Calculated properties

wurtzite beryllium sulfide in P6$_3$mc | HSE03 | calculated band gap: 4.4 eV [lab value: BeS (F-43m): band gap = 5.5 eV]
TaSi$_2$C$_3$ in P3m1, +1% [0001] uniaxial strain | AM05 | calculated band gap: 0.0 eV
SrPtH$_2$ in R$\bar{3}$m | RPA@r2SCAN | ΔH$_f$: -0.6 eV atom⁻¹
ordered In$_{0.5}$Ga$_{0.5}$S$_{0.75}$Se$_{0.25}$ in R3m | SevenNet-0+D3(BJ) (machine-learned potential) | c$_{44}$: 7.45 GPa | ν (Hill average): 0.303
K2NiF4-type dicalcium silicate in I4/mmm, shear strain of +1.5% between the [001] and [100] directions | DFT (PBEsol) | lowest zone-center optical phonon frequency (negative if imaginary): 193.0 cm⁻¹
ordered In$_{0.5}$Ga$_{0.5}$Br$_3$ in C2 | RS-DDH+SOC | calculated E$_g$^dir: 4.379 eV
ordered In$_{0.2}$Ga$_{0.8}$Sb$_{0.4}$As$_{0.6}$ in R3m | DFT (PBEsol) | ΔH$_f$: -0.2 eV atom⁻¹
RbIrSe$_2$ in R$\bar{3}$m, cell parameters taken from KIrSe$_2$ | hybrid DFT (HSE06) | calculated band gap: 2.0 eV